{"compound": "reaction Ir(acac)2* + H* → Ir(acac)* + Hacac* on Si-terminated IrSi(011) (axes b < a < c)", "system": "Hacac: acetylacetone (enol), acac: acetylacetonate", "method": "r2SCAN+rVV10//rev-vdW-DF2", "remark": "the same calculation in rev-vdW-DF2 missed its lab check; a much lower path may exist; only an estimate, as no saddle converged", "activation barrier from the separately adsorbed reactants [eV]": 2.11}
{"compound": "bare Mo(110)", "system": "reaction MoCp2H2 → C10H11Mo* + H* (by C-H scission; MoCp2H2 = bis(cyclopentadienyl)dihydridomolybdenum), 1.12 nm² cell", "method": "RPBE//r2SCAN+rVV10", "remark": "r2SCAN+rVV10 missed its lab check on barriers; the adsorbed molecule has a nearly broken bond", "activation barrier (from the adsorbed state) [eV]": 0.42}
{"compound": "*CNH2 → *CNH + *H on C54-TiSi2(111) (Si-terminated)", "method": "harmonic transition-state theory on RPBE//rev-vdW-DF2", "remark": "the surface itself rearranges", "log10 of the backward rate constant in s⁻¹ (300 °C, per site at unit coverages)": 6.9}
{"compound": "Li2AgIn", "space_group": "F-43m", "system": "r2SCAN structure", "method": "r2SCAN + Boltzmann transport with a constant mean free path", "remark": "not checked against measurements", "transverse orbital magnetoresistance Δρ/ρ (averaged over three axes, with field times mean free path at 100 T nm) [%]": 0.47, "transverse orbital magnetoresistance Δρ/ρ (averaged over three axes, with field times mean free path at 1000 T nm) [%]": 18, "longitudinal orbital magnetoresistance Δρ/ρ (averaged over three axes, with field times mean free path at 100 T nm) [%]": 0.30, "longitudinal orbital magnetoresistance Δρ/ρ (averaged over three axes, with field times mean free path at 1000 T nm) [%]": 9.6}
{"compound": "the reaction AlClI3* → AlClI2* + I* on Al/Sc-terminated Al3Sc(111)", "method": "harmonic transition-state theory on optB88-vdW//rev-vdW-DF2", "remark": "the same calculation in rev-vdW-DF2 missed its lab check on barriers; further bonds break past the saddle", "log10 of the forward rate constant in s⁻¹ (200 °C)": 9.8, "log10 of the forward rate constant in s⁻¹ (300 °C)": 10.2, "log10 of the forward rate constant in s⁻¹ (400 °C)": 10.5, "log10 of the backward rate constant in s⁻¹ (300 °C, per site at unit coverages)": 3.2}
{"compound": "clean RuAl(110)", "system": "surface Al atom (bonded to 6 Ru and 3 Al, and to S of the adsorbate; 0.2 Å below the adsorbate-free surface's top heavy atom) beside intact adsorbed thiophene, at a coverage of 1.00/nm²", "method": "PBEsol ΔSCF on r2SCAN+rVV10 geometries", "remark": "its lab check passed, but had no case like this; at best metastable, as a reacted form is lower", "core-level Al 2p3/2 binding-energy shift (relative to the substrate's own line) [eV]": 0.58}
{"compound": "otherwise H-saturated Ge(001)(2×1)", "system": "reaction SiH3* + H* → SiH2* + H2(g) (elimination from an adsorbed fragment; the group's H leaves with the other site's H) at the two atoms of one dimer (Ge-SiH3 and Ge-H), in-plane supercell area 2.56 nm²", "method": "HSE06-D3(BJ)//r2SCAN+rVV10", "remark": "not checked against measurements", "reaction energy (to the separated products, at the best site found) [eV]": 1.28}
{"compound": "the gas-phase dissociative ionization e⁻ + InMe(PH3) → In(PH3)⁺ + CH3 + 2 e⁻", "method": "CCSD(T)//ωB97X-D3(BJ)", "remark": "not checked against measurements", "thermochemical threshold energy at 0 K [eV]": 7.46}
{"compound": "amorphous SiO2 with 4.1 OH groups/nm²", "system": "C atom (in a molecule with no bond to the surface; bonded to H, 2 C and Hf; one of 8 alike) of intact adsorbed Hf(MeCp)2Me(OMe), at a coverage of 0.69/nm²", "method": "r2SCAN ΔSCF on r2SCAN+rVV10 geometries", "remark": "its lab check passed, but had no case like this; one small patch, and a learned potential made the glass; the surface is metastable, as it has a lower form", "core-level C 1s binding energy (from the vacuum level of the adsorbate-free surface, calibrated to one measured line) [eV]": 290.01}
{"compound": "AlN", "space_group": "No. 186", "system": "periodically ordered alloy containing 1 C_N per 8 N lattice sites, wurtzite structure, neutral Al8N7C cell of symmetry Cm", "method": "RPBE", "mean lattice constant a (of the host's cell) [Å]": 3.158, "mean lattice constant c (of the host's cell) [Å]": 5.127}
{"compound": "clean W(110)", "system": "reaction EtSH → C2H5S* + H* (by C-H scission; EtSH = ethanethiol), in-plane cell area 1.13 nm²", "method": "r2SCAN+rVV10", "remark": "this method missed its lab check on barriers", "activation barrier (from the adsorbed state) [eV]": 0.66, "transition-state energy (relative to the separated reactants) [eV]": -1.36}
{"compound": "h-BN-like Al0.67Sc0.33N with 16.7% Ga substitution on the cation sublattice, layers constrained to be planar", "system": "Al24Sc16Ga8N48 SQS supercell, one configuration, coherent with wurtzite (0001) at -3% biaxial strain", "method": "PBEsol", "remark": "not checked against measurements", "lattice constant a [Å]": 3.175, "lattice constant c [Å]": 4.761}
{"compound": "orthorhombic Pca2₁ HfO2", "system": "(111)-oriented film under -1% epitaxial (biaxial) strain, coherent polarization switching through the tetragonal phase", "method": "HSE06 on r2SCAN+rVV10 geometries", "remark": "not checked against measurements", "switching barrier [meV per formula unit]": 74.6}
{"compound": "NH3 on bare TiN(111) (Ti termination)", "system": "1.08 intact molecules per nm²", "method": "RPBE", "remark": "the slab's magnetism is unchecked", "shortest bond from adsorbate N to surface Ti [Å]": 2.31}
{"compound": "the gas-phase dissociation WO2(OMe) → WO(OMe) + O", "method": "ωB97M-V//ωB97X-D3(BJ)", "remark": "not checked against measurements", "bond dissociation energy at 0 K [eV]": 7.14}
{"compound": "the aqueous equilibrium [IrCl4(H2O)2]⁻ + Cl⁻ ⇌ [IrCl5(H2O)]²⁻ + H2O", "method": "r2SCAN-D4/SMD//B3LYP-D4 with no outer waters", "remark": "the same calculation in ωB97M-V/SMD missed its lab check; the method's mean absolute error on like measurements is 8.8 log units", "log10 of the binding constant at 25 °C": 4.0}